{"formula": "diffusion of the pair of substitutional Cl and a vacancy on Si sites along the coherent interface of C54 TiSi2(001) with O-terminated α-quartz SiO2(0001)", "case": "surface meshes matched 1:1, azimuthal rotation 0.1°, epitaxial strains in SiO2 of -2.9% and -3.4%, Miller indices for a < b < c", "xc": "r2SCAN", "remark": "this method missed its lab check; an idealized interface", "segregation energy of the defect from the TiSi2 lattice interior (negative = trapped at the boundary) [eV]": -3.75}
{"formula": "diffusion of the pair of substitutional Sb and a vacancy on Si sites along the (101) twin boundary in C54 TiSi2", "case": "axis convention a < b < c (shortest to longest)", "xc": "RPBE", "remark": "not checked against measurements", "segregation energy of the defect from the TiSi2 lattice interior (negative = trapped at the boundary) [eV]": -1.02}
{"formula": "diffusion of the pair of substitutional C and a vacancy on Si sites along the coincidence interface of C54 TiSi2(001) with Si-terminated 3C-SiC(111)", "case": "matched at 3:7 surface cells, rotated by 10.7°, SiC strained by 1.6% and 1%, with a the shortest axis and c the longest", "xc": "PBEsol", "remark": "the same calculation in r2SCAN missed its lab check; an idealized interface", "segregation energy of the defect from the TiSi2 lattice interior (negative = trapped at the boundary) [eV]": -2.85}
{"formula": "diffusion of the interstitial N along the coincidence interface of C54 TiSi2(001) with Ti-terminated TiN(111)", "case": "surface meshes matched 7:19, azimuthal rotation 4.2°, epitaxial strains in TiN of -3.1% and -3.6%, Miller indices for a < b < c", "xc": "r2SCAN", "remark": "this method missed its lab check; an idealized interface; the host has moments that may be an artifact; not relaxed in its magnetic state; the interface was relaxed in a higher electronic state", "segregation energy of the defect from the TiSi2 lattice interior (negative = trapped at the boundary) [eV]": -2.38}
{"formula": "diffusion of the Ti vacancy along the coincidence interface of C54 TiSi2(001) with N-terminated wurtzite AlN(000-1)", "case": "matched at 4:9 surface cells, rotated by 0.1°, AlN strained by 2.5% and 1.9%, with a the shortest axis and c the longest", "xc": "PBEsol", "remark": "the same calculation in r2SCAN missed its lab check; an idealized interface", "segregation energy of the defect from the TiSi2 lattice interior (negative = trapped at the boundary) [eV]": -1.93}